DFT results

When NbW3Se7S [Pm] is calculated with rev-vdW-DF2 (remark: doubtful: the cell and its end members may not have kept one structure), the ΔH_mix relative to NbW3Se8 (Pm) and NbW3S8 (Pm) is 9.907 meV atom⁻¹.